First-principles data

ordered MnSb0.75As0.25 (P-6m2); r2SCAN; fractional change in magnetic moment per fractional change in volume: 0.76; bulk modulus under hydrostatic loading: 51.4 GPa